Calculated properties

| compound | system | method | remark | impurity segregation energy at the most favourable site with respect to a substitutional lattice site in bulk MoSi<sub>2</sub> (negative = exothermic) [eV] |
|---|---|---|---|---|
| Al substituting for Si at the (112)[1-10] symmetric tilt grain boundary in C11b MoSi2 | one solute atom per 0.82 nm² | PBEsol | not checked against measurements | -0.10 |